HfZn3 intermetallic (Cmcm)
functional: r²SCAN
colour CIELAB (L*): 79
colour CIELAB (a*): 0.00
colour CIELAB (b*): 4
colour CIELAB (C*): 4

Rh2PtZn intermetallic (I-4m2)
functional: r²SCAN
colour CIELAB (L*): 85
colour CIELAB (a*): 3
colour CIELAB (b*): -2
colour CIELAB (C*): 3